When Fe on Ga's site next to interstitial N in wurtzite GaN [P63mc] (charge -1, Cs symmetry) is calculated with RPBE at r2SCAN's lattice, the bond length r(N–N) in the defect center is 1.413 Å.